{"compound": "chalcopyrite BeSiAs2", "method": "r²SCANh", "calculated E_g^dir [eV]": 1.77, "calculated E_g^SOC [eV]": 1.67, "theoretical density [g/cm³]": 4.12, "energy above the convex hull of competing phases [meV per atom]": -123}